[r2SCAN+D4] hexagonal Sb2Te (P-3m1): width of the photon-energy range with indefinite permittivity = 0.00 eV, CIE 1976 a,b chroma = 4, CIELAB lightness = 87, a* = 1, b* = -4, flat-surface solar absorptance = 33 %
[r²SCAN] La3RhSn (Pnma): width of the photon-energy range with indefinite permittivity = 0.00 eV, CIE 1976 a,b chroma = 4, CIELAB lightness = 76, a* = 4, b* = 2, smallest principal plasma frequency ħω_p = 1.17 eV
[r²SCAN] Zr3P (P42/n): width of the photon-energy range with indefinite permittivity = 0.00 eV, CIE 1976 a,b chroma = 4, CIELAB lightness = 80, a* = 0.00, b* = 4, smallest principal plasma frequency ħω_p = 1.45 eV
[r²SCAN] oP10-chromium tetraboride: width of the photon-energy range with indefinite permittivity = 0.00 eV, CIE 1976 a,b chroma = 6, CIELAB lightness = 72, a* = 3, b* = -5, smallest principal plasma frequency ħω_p = 1.28 eV
[r²SCAN] YAu2Si2 (I4/mmm): width of the photon-energy range with indefinite permittivity = 0.00 eV, CIE 1976 a,b chroma = 2, CIELAB lightness = 76, a* = -2, b* = -1, smallest principal plasma frequency ħω_p = 4.92 eV
[r2SCAN+rVV10] NbCrGe (P-62m): width of the photon-energy range with indefinite permittivity = 0.00 eV, CIE 1976 a,b chroma = 2, CIELAB lightness = 78, a* = -2, b* = 0.0, smallest principal plasma frequency ħω_p = 1.68 eV
[r²SCAN] Sc3AsTe2 (R-3m): width of the photon-energy range with indefinite permittivity = 0.00 eV, CIE 1976 a,b chroma = 2, CIELAB lightness = 64, a* = 0.00, b* = 2, smallest principal plasma frequency ħω_p = 2.79 eV
[r²SCAN] PdTe5 (P-3m1): width of the photon-energy range with indefinite permittivity = 0.00 eV, CIE 1976 a,b chroma = 3, CIELAB lightness = 91, a* = 0.00, b* = 3, smallest principal plasma frequency ħω_p = 4.05 eV